{"formula": "GaBP2", "sg": "P3m1", "case": "(11-20) surface, 7.1 Å film", "xc": "DFT-PBE", "electron affinity χ [eV]": 4.24}
{"formula": "fluorite cadmium(II) fluoride", "sg": "Fm-3m", "case": "(111) facet, t_film = 12.7 Å", "experimental value": "CdF2 (fluorite, Fm-3m): electron affinity = 4 eV (single crystal, photoemission yield)", "xc": "PBEsol+D3(BJ)", "electron affinity χ [eV]": 5.43}
{"formula": "orthorhombic zinc germanium dinitride", "case": "(100) facet, t_film = 13.8 Å", "xc": "HSE06@PBE", "electron affinity χ [eV]": 4.18}
{"formula": "NaAlAsI", "sg": "Fmmm", "case": "(110) facet, t_film = 11.7 Å", "xc": "DFT (LDA)", "electron affinity χ [eV]": 3.84}